Cl-terminated Si₀.₅Ge₀.₅(100)-(2×1) (one Cl per dimer atom), reacted H2O2 (split into 2 × OH (on Si)), coverage 0.82 per nm²
functional: r2SCAN on r2SCAN+rVV10 geometries
remark: one random arrangement of the alloy; other products may be lower
ΔE_vac relative to the adsorbate-free surface: -0.23 eV

hydroxylated α-cristobalite SiO₂(101) (single silanols, 4.9 OH/nm²), adsorbed product of the step O-WF5* + H2O2 → O-WF4(OOH)* + HF (earlier: WF6 binds at O-H and loses F as HF), coverage 0.61 per nm²
functional: r2SCAN on r2SCAN+rVV10 geometries
remark: the product may have lower forms
ΔE_vac relative to the adsorbate-free surface: 0.48 eV

bare anatase TiO2(101), intact adsorbed AsH3, coverage 0.86 per nm²
functional: r2SCAN on r2SCAN+rVV10 geometries
ΔE_vac relative to the adsorbate-free surface: -0.51 eV

hydrogen-terminated silicon (110) with one hydrogen atom on each outermost silicon atom, reacted ClF3 (split into Cl (on Si) and 3 × F (on Si)), coverage 0.80 per nm²
functional: r2SCAN on r2SCAN+rVV10 geometries
remark: other products may be lower
ΔE_vac relative to the adsorbate-free surface: 0.57 eV

pristine monoclinic HfO₂(001), intact adsorbed H2O2, coverage 0.95 per nm²
functional: r2SCAN on r2SCAN+rVV10 geometries
remark: the surface is metastable, as it has a lower form; at best metastable, as a reacted form is lower; a bond of the surface opens
ΔE_vac relative to the adsorbate-free surface: -0.22 eV

amorphous InGaZnO4 with 6.9 OH per nm², adsorbed product of the step O-H* + O-Hf(NMe2)3* → (O)2Hf(NMe2)2* + HNMe2 (earlier: Hf(NMe2)4 binds at O-H and loses NMe2 as HNMe2), coverage 0.86 per nm²
functional: r2SCAN on r2SCAN+rVV10 geometries
remark: one small patch, and a learned potential made the glass; the surface is metastable, as it has a lower form; the product may have lower forms
ΔE_vac relative to the adsorbate-free surface: -0.14 eV